DFT-PBE run on Be15Cu2Sc2 [R-3m] finished: net moment = 0.00 μB/atom
DFT (r2SCAN) run on BPd7Tl [F-43m] finished: net moment = 0.00 μB/atom
DFT (LDA) run on Co3Fe3LiP4 [P-6m2] finished: net moment = 0.00 μB/atom
r²SCAN+rVV10 run on Cs2MgBe2Se4 [P42/mcm] finished: net moment = 0.00 μB/atom
r²SCAN+rVV10 run on Cs4RaU3O12 [Fmm2] finished: net moment = 0.00 μB/atom
r²SCAN+rVV10 run on SmBi3 [P63/mmc] (remark: 4f moments left out) finished: net moment = 0.00 μB/atom
DFT (r2SCAN) run on Ba2MnN5Si [Cc] finished: net moment = 0.00 μB/atom
DFT (r2SCAN) run on F6InLa [C2] finished: net moment = 0.00 μB/atom